Computed values

* pristine Mo(110), surface Mo atom (bonded to 10 Mo, and to Cl of the adsorbate; 0.1 Å above the adsorbate-free surface's top heavy atom; one of 7 alike) beside the adsorbed product of the step MoCl4* → MoCl3* + Cl* (earlier: MoCl5 dissociates at its bond to Cl), at a coverage of 0.89/nm²: PBEsol ΔSCF on r2SCAN+rVV10 geometries (remark: its lab check passed, but had no case like this; the product may have lower forms) Mo 3d5/2 BE (vs. E_F, one-point calibration to experiment) 227.74 eV, Mo 3d5/2 CLS relative to the substrate component -0.16 eV